First-principles data

Compound & Symmetry & System & Method & Remark & Room-temperature resistivity [μΩ-cm] & expt. \\
\hline
RuGa$_2$Al$_6$ & P-62m & - & DFT-PBEsol & - & 15.8 & - \\
B1 TaC & - & +4.5% uniaxial deformation along [110], cell otherwise fixed & DFT-PBEsol & - & 20.7 & unstrained TaC (fcc, Fm-3m): resistivity = 30 μΩ cm (293 K) \\
HfRhPtZn & I-4m2 & - & DFT (r2SCAN) & - & 8.9 & - \\
AuCu$_2$Zn & I-4m2 & - & DFT-PBEsol & - & 4.1 & - \\
cubic ZrN & - & uniaxial strain ε = +2.4% along [001] & DFT (r2SCAN) & - & 15.9 & unstrained ZrN (cubic (A1), Fm-3m): resistivity = 13.6 μΩ cm \\
YCo$_2$B$_2$ & I4/mmm & - & DFT-PBEsol & - & 11.4 & - \\
Cu & Fm-3m & strained +1.8% in shear between [001] and [110] & DFT-PBEsol & - & 1.7 & unstrained Cu (Fm-3m): resistivity = 1.72 μΩ cm (OFHC copper) \\
LaCu$_4$Pd & F-43m & - & DFT-PBEsol & - & 26.8 & - \\
ScZr$_4$TaSi$_4$ & P4/m & - & DFT (r2SCAN) & - & 59.3 & - \\
D022 NbAl$_3$ & - & - & DFT (r2SCAN) & doubtful & 24.0 & - \\
BaAgAl$_2$ & R-3m & - & DFT-PBEsol & - & 36.1 & - \\
Ag$_7$Pt & Fm-3m & with the lattice vectors of Rh$_7$Pt & DFT-PBEsol & - & 1.4 & - \\
MgHfZn2 & Fm-3m & - & DFT (r2SCAN) & - & 12.6 & - \\
Ti$_2$VC$_3$ & Immm & - & DFT-PBEsol & - & 23.5 & - \\
V$_6$RuPd & Pm-3 & - & DFT (r2SCAN) & - & 26.8 & - \\
AgCuAl2 & Pmm2 & on the lattice of AgCuZn2 & DFT (r2SCAN) & - & 8.6 & - \\
LaZrN$_2$ & R-3m & - & DFT-PBEsol & - & 16.0 & - \\
MgNb$_2$Si$_2$ & P4/mbm & - & DFT (r2SCAN) & - & 31.5 & - \\
Ca3CuAl3Ge2 & P-62m & - & DFT-PBEsol & - & 30.4 & - \\
Sc$_6$Sn$_2$N & P-3m1 & - & DFT-PBEsol & - & 63.3 & - \\
LaPt$_2$Zn$_3$ & P6/mmm & with the lattice vectors of SrPt$_2$Zn$_3$ & DFT (r2SCAN) & - & 14.5 & - \\
WC-type MoP & - & (0001)-plane biaxial strain: +1.5% & DFT (r2SCAN) & - & 12.0 & - \\
Ir$_2$Rh & Immm & - & DFT-PBEsol & - & 6.0 & - \\
TiZr$_2$Zn$_3$ & P4/mmm & - & DFT-PBEsol & doubtful & 32.2 & - \\